Simulation summary

pristine Ta(110), C atom (in CO; bonded to O, and to 3 Ta of the surface) of the adsorbed product of the step Ru(dmbd)(CO)3 → Ru(dmbd)(CO)2* + CO* (dmbd = 2,3-dimethylbutadiene), coverage 0.81 × 10¹⁴ cm⁻² / r2SCAN+rVV10 (remark: the product may have lower forms) / bond length C-O 1.36 Å / shortest bond length C-Ta (to the surface) 2.04 Å / longest bond length C-Ta (to the surface) 2.26 Å / height above the adsorbate-free surface's top heavy atom 1.3 Å